First-principles data

formula	functional	remark	work of separation [J/m²]
δ-NbN(100)/sillenite Bi12SiO20(100) stack	r²SCAN+rVV10	this method failed a lab check: work of separation	1.87